ZB indium phosphide, defect pair of magnesium incorporated on the indium sublattice and a phosphorus-on-indium antisite, charge +1, Cs symmetry, local vibrational mode: the 12th highest of 12 found about its light atoms, in a phonon gap; r2SCAN meta-GGA (remark: further local modes may be missing); highest proportion of the mode's vibrational kinetic energy localised on any one of the 3 P neighbours 2.27 Å from the P of the defect: 0.23; fraction of the mode's kinetic energy localized on the defect's P atom: 0.22; fraction of the mode's kinetic energy on one P atom 2.27 Å from the defect P (2nd largest among 3 such atoms): 0.12; mode kinetic energy fraction on the 3rd largest contributor of the 3 P neighbours 2.27 Å from the defect's P: 0.05; fraction of the mode's kinetic energy on one P atom 2.23 Å from the defect P atom: 0.04; angle between ⟨110⟩ and the displacement of the defect P atom: 15 degrees
diamond-cubic germanium, defect pair of aluminum at a substitutional site and a hydrogen interstitial, at the measured lattice, charge 0, Cs symmetry, local vibrational mode: the 5th highest of 5, a bend or wag of H across its bonds to Ge and Al; r2SCAN meta-GGA (remark: the cell may be too small); fraction of the mode's kinetic energy localized on the defect's H atom: 0.72; fraction of the mode's kinetic energy on a nearby Ge atom (larger contribution of 2 such atoms): 0.08; mode kinetic energy fraction on the smaller contributor of 2 nearby Ge atoms: 0.08; angle between ⟨110⟩ and the displacement of the defect H atom: 0 degrees
wurtzite GaN in P63mc, Sc on Ga's site next to interstitial N, charge 0, C1 but nearly Cs symmetry, local vibrational mode: the 3rd highest of 3, in a phonon gap; r2SCAN meta-GGA; modal KE fraction (N neighbor, 1.34 Å from defect N): 0.38; kinetic energy distribution (KED) fraction for one gallium atom 1.84 Å from the defect's nitrogen: 0.22; fraction of the mode's kinetic energy localized on the defect's N atom: 0.17; kinetic energy distribution (KED) fraction for one scandium atom 2.00 Å from the defect's nitrogen: 0.10
2H-tungsten diselenide, defect pair of nitrogen incorporated on the selenium sublattice and nitrogen incorporated on the selenium sublattice, 2H polytype, at the measured lattice, charge 0, Cs symmetry, local vibrational mode: the 3rd highest of 8, shared by the defect's N and N; r2SCAN meta-GGA; mode kinetic energy fraction on one of the two defect N atoms: 0.69; mode kinetic energy fraction on the second of the defect's two N atoms: 0.27; tilt of the oscillation direction away from the c-axis for one of the two N atoms of the defect complex: 58 degrees
HfO2 in Pca21, N on O's site next to Sr on Hf's site, charge +2, at a 3-fold site of O, C1 symmetry, local vibrational mode: the highest of 2; r2SCAN meta-GGA; fraction of the mode's kinetic energy localized on the defect's N atom: 0.57; mode kinetic energy fraction on O at 1.35 Å from the defect's N: 0.29; mode kinetic energy fraction on O at 1.37 Å from the defect's N: 0.13
alpha-alumina, defect pair of carbon incorporated on the aluminum sublattice and lanthanum incorporated on the aluminum sublattice, charge +2, C1 symmetry, local vibrational mode: the 2nd highest of 3; r2SCAN meta-GGA; fraction of the mode's kinetic energy localized on the defect's C atom: 0.75; mode kinetic energy fraction on O at 1.30 Å from the defect's C: 0.12; KE(O)/KE(mode) for O at 1.29 Å from defect C (higher ratio of 2 such atoms): 0.08; proportion of the vibrational mode's kinetic energy carried by an O neighbour 1.29 Å away from the C of the defect (lesser share of 2 such neighbours): 0.03; vibration angle of the defect's C atom with respect to the c-axis: 88 degrees
zinc-blende gallium phosphide in F-43m, No. 216, hydrogen interstitial, charge +1, C3v symmetry, local vibrational mode: the 3rd highest of 4, 2-fold degenerate, in a phonon gap; r2SCAN meta-GGA (remark: less sure, as it changed much with one k-point); fraction of the mode's kinetic energy localized on the defect's H atom: 0.30; kinetic energy distribution (KED) fraction for one phosphorus atom 1.42 Å from the defect's hydrogen: 0.16; mode kinetic energy fraction on the top contributor of 3 nearby P atoms: 0.08; mode kinetic energy fraction on the 2nd-largest contributor of 3 nearby P atoms: 0.06; mode kinetic energy fraction on the 3rd-largest contributor of 3 nearby P atoms: 0.06; fractional contribution to the mode kinetic energy from a Ga atom in the neighbourhood of the defect: 0.04
bixbyite indium oxide in Ia-3, No. 206, defect pair of aluminum incorporated on the indium sublattice and silicon incorporated on the indium sublattice, charge +1, C1 symmetry, local vibrational mode: the 5th highest of 8 found about its light atoms, mostly of atoms other than the defect's Si and Al; r2SCAN meta-GGA (remark: the structure may be metastable in r2SCAN; the defect has a further local mode, which wasn't calculated); mode kinetic energy fraction on O at 1.84 Å from the defect's Al: 0.55; mode kinetic energy fraction on O at 1.97 Å from the defect's Al: 0.13; mode kinetic energy fraction on O at 1.85 Å from the defect's Al: 0.08; mode kinetic energy fraction on O at 1.70 Å from the defect's Si: 0.07; fraction of the mode's kinetic energy localized on the defect's Al atom: 0.05; fraction of the mode's kinetic energy localized on the defect's Si atom: 0.04
monoclinic zirconia, defect pair of carbon incorporated on the oxygen sublattice and lanthanum incorporated on the zirconium sublattice, charge +3, at a 3-fold site of O, C1 symmetry, local vibrational mode: the highest of 3; r2SCAN meta-GGA (remark: the structure may be metastable in r2SCAN); fraction of the mode's kinetic energy localized on the defect's C atom: 0.59; KE(O)/KE(mode) for O at 1.31 Å from defect C (higher ratio of 2 such atoms): 0.21; proportion of the vibrational mode's kinetic energy carried by an O neighbour 1.31 Å away from the C of the defect (lesser share of 2 such neighbours): 0.20
hexagonal germanium dioxide, defect pair of nitrogen incorporated on the oxygen sublattice and a hydrogen interstitial, charge 0, C1 symmetry, local vibrational mode: the 3rd highest of 3, a bend or wag of H across its bond to N, in a phonon gap; r2SCAN meta-GGA; fraction of the mode's kinetic energy localized on the defect's H atom: 0.48; fraction of the mode's kinetic energy localized on the defect's N atom: 0.32; kinetic energy distribution (KED) fraction for one germanium atom 1.81 Å from the defect's nitrogen: 0.06; kinetic energy distribution (KED) fraction for one germanium atom 1.80 Å from the defect's nitrogen: 0.06; vibration angle of the defect's H atom with respect to the c-axis: 40 degrees
molybdenite (molybdenum disulfide) in P6_3/mmc, No. 194, defect pair of nitrogen incorporated on the sulfur sublattice and tantalum incorporated on the molybdenum sublattice, 2H polytype, at the measured lattice, charge -1, Cs symmetry, local vibrational mode: the 2nd highest of 3; r2SCAN meta-GGA; fraction of the mode's kinetic energy localized on the defect's N atom: 0.91; kinetic energy fraction of the mode localized on the larger contributor of the 2 Mo neighbors at 2.01 Å from the defect N: 0.03; kinetic energy fraction of the mode localized on the smaller contributor of the 2 Mo neighbors at 2.01 Å from the defect N: 0.03; vibration angle of the defect's N atom with respect to the c-axis: 57 degrees
4H-silicon carbide, defect pair of boron incorporated on the silicon sublattice and beryllium incorporated on the silicon sublattice, 4H polytype, charge -1, C1 symmetry, local vibrational mode: the 3rd highest of 3, mostly of atoms other than the defect's B and Be, in a phonon gap; r2SCAN meta-GGA; kinetic energy fraction of the mode localized on the larger contributor of the 2 C neighbors at 1.80 Å from the defect Be: 0.32; kinetic energy distribution (KED) fraction for one carbon atom 1.79 Å from the defect's beryllium: 0.14; kinetic energy fraction of the mode localized on the smaller contributor of the 2 C neighbors at 1.80 Å from the defect Be: 0.14; fraction of the mode's kinetic energy localized on the defect's Be atom: 0.03